compound & symmetry & system & method & remark & result \\
\hline
PtCs$_2$IBr$_3$ & Amm2 & sulfur on the iodine site, sublattice concentration 1/4 & r2SCANh & - & computed ε(lowest unoccupied) − ε(highest occupied) 1.440 eV; net magnetic moment of the simulation cell (spin only) 1 μ_B; maximum atom-resolved spin moment 0.387 μ_B \\
Bi$_2$Pt$_2$ScY & P$\bar{4}$m2 & tin on the bismuth site (site 2 of 2), sublattice concentration 1/8 & DFT (PBE) & - & computed ε(lowest unoccupied) − ε(highest occupied) 0.000 eV \\
MoWSe$_2$Te$_2$ & P3m1 & neutral molybdenum vacancy, supercell of 24 atoms & r2SCAN+rVV10 & - & computed ε(lowest unoccupied) − ε(highest occupied) 0.000 eV \\
In$_4$AsN$_3$ & P$\bar{4}$3m & tin on the nitrogen site, sublattice concentration 1/12 & DFT (PBE) & doubtful: the moment doesn't fit the electron count, so bands are partly filled on this k-mesh & computed ε(lowest unoccupied) − ε(highest occupied) 0.000 eV \\
Ge5C3 & P-43m & neutral Cu interstitial, 32-atom cell & DFT (r2SCAN) & - & computed ε(lowest unoccupied) − ε(highest occupied) 0.000 eV \\
rhombohedral graphite (C) & R-3m & - & HSE06@PBE & doubtful: the k-points may have missed a band edge, or a crossing of bands & computed ε(lowest unoccupied) − ε(highest occupied) 0.101 eV \\
SrB6 & Pm-3m & neutral Sr vacancy, 56-atom cell & DFT (r2SCAN) & - & computed ε(lowest unoccupied) − ε(highest occupied) 0.000 eV \\
GeSSe & - & two-dimensional structure & DFT-LDA & - & computed ε(lowest unoccupied) − ε(highest occupied) 0.000 eV \\
In4GaAs5 & R3m & P substituting for As (site 3 of 5), 1 in 20 & PBE+D3(BJ) & - & computed ε(lowest unoccupied) − ε(highest occupied) 0.000 eV \\
SnGeSeTe & R3m & neutral copper interstitial, supercell of 28 atoms & DFT-LDA & - & computed ε(lowest unoccupied) − ε(highest occupied) 0.000 eV \\
Mo4SSe7 & P3m1 & neutral Se-on-Mo antisite (site 1 of 4), 36-atom cell & r2SCAN+D3(BJ) & - & computed ε(lowest unoccupied) − ε(highest occupied) 0.000 eV \\
SnGe3 & P-3m1 & Sb substituting for Ge (site 2 of 3), 1 in 24 & DFT (PBEsol) & - & computed ε(lowest unoccupied) − ε(highest occupied) 0.000 eV \\
gallium telluride (GaTe) & - & neutral tellurium on the gallium site (site 3 of 3) in a sheet, supercell of 36 atoms & PBE+D3 & - & computed ε(lowest unoccupied) − ε(highest occupied) 0.364 eV \\
Al$_2$NP & Cm & -2.25% biaxial strain in the (10$\bar{1}$0) plane, indexed on the ordered cell & hybrid DFT (HSE06) & - & computed ε(lowest unoccupied) − ε(highest occupied) 0.072 eV \\
tin carbide (SnC) & P6$_3$mc & neutral carbon vacancy (site 1 of 2), supercell of 32 atoms & PBE+D3(BJ) & - & computed ε(lowest unoccupied) − ε(highest occupied) 0.000 eV \\
stannite Cu2CdGeSe4 & I-42m & Hg substituting for Cu, 1 in 8 & DFT (PBEsol) & - & computed ε(lowest unoccupied) − ε(highest occupied) 0.000 eV \\
Sc5InN6 & Cmmm & neutral N vacancy (site 1 of 4), 24-atom cell & DFT (PBE) & - & computed ε(lowest unoccupied) − ε(highest occupied) 0.000 eV \\
B1 thallium chloride & - & neutral chlorine vacancy, supercell of 32 atoms & DFT (r2SCAN) & - & computed ε(lowest unoccupied) − ε(highest occupied) 0.000 eV \\
CdHgS2 & P3m1 & - & DFT-LDA & - & computed ε(lowest unoccupied) − ε(highest occupied) 0.070 eV \\
BiSb$_3$Se$_2$Te$_4$ & Cm & - & DFT (PBE) & - & computed ε(lowest unoccupied) − ε(highest occupied) 0.118 eV \\
Al4B2As3Sb3 & P3m1 & neutral As vacancy (next to 1 Al and 3 B), 36-atom cell & hybrid DFT (HSE06) & doubtful: the moment doesn't fit the electron count, so bands are partly filled on this k-mesh & computed ε(lowest unoccupied) − ε(highest occupied) 0.000 eV; net magnetic moment of the simulation cell (spin only) 1.49 μ_B; maximum atom-resolved spin moment 0.168 μ_B \\
TiSiN2O & Cc & neutral Si vacancy, 30-atom cell & PBE0 & - & computed ε(lowest unoccupied) − ε(highest occupied) 2.772 eV \\
zirconium diselenide (ZrSe$_2$) & P$\bar{3}$m1 & +0.75% biaxial strain in the (0001) plane & DFT-LDA & - & computed ε(lowest unoccupied) − ε(highest occupied) 0.000 eV \\
hexagonal-diamond germanium & - & substitutional antimony atom, +1.5% equibiaxial strain parallel to (0001), Sb doping level 25% & LAK & - & computed ε(lowest unoccupied) − ε(highest occupied) 0.000 eV \\
Ba3NAs & Pm-3m & Te substituting for As, 25% Te & DFT (PBEsol) & - & computed ε(lowest unoccupied) − ε(highest occupied) 0.000 eV \\
SnGe$_3$Si$_2$N$_8$ & Pm & neutral nitrogen vacancy (site 8 of 8), supercell of 28 atoms & r2SCAN+D3(BJ)-ATM & - & computed ε(lowest unoccupied) − ε(highest occupied) 0.000 eV \\
NiAs2O6 & P-31m & neutral As vacancy, 27-atom cell & DFT (PBE) & doubtful: the moment doesn't fit the electron count, so bands are partly filled on this k-mesh & computed ε(lowest unoccupied) − ε(highest occupied) 0.000 eV \\
Sn$_3$TiO$_8$ & Cmmm & neutral tin vacancy (site 1 of 2), supercell of 24 atoms & B3LYP & - & computed ε(lowest unoccupied) − ε(highest occupied) 1.636 eV \\
Ga$_5$Al$_3$As$_8$ & P1 & neutral arsenic on the aluminum site (site 1 of 3), supercell of 32 atoms & PBE+D3(BJ) & - & computed ε(lowest unoccupied) − ε(highest occupied) 0.123 eV \\
SnSi$_5$C$_6$ & P3m1 & neutral carbon self-interstitial, supercell of 36 atoms & DFT (PBEsol) & - & computed ε(lowest unoccupied) − ε(highest occupied) 0.039 eV \\
In$_2$SSe$_2$ & - & lead on the indium site (next to 1 S and 3 Se) in a sheet, 25% Pb substitution & vdW-DF-cx & - & computed ε(lowest unoccupied) − ε(highest occupied) 0.000 eV \\
monoclinic sodium hydroxide & - & neutral hydrogen self-interstitial, supercell of 24 atoms & HSE06@PBE & - & computed ε(lowest unoccupied) − ε(highest occupied) 2.504 eV; net magnetic moment of the simulation cell (spin only) 1 μ_B; maximum atom-resolved spin moment 0.197 μ_B \\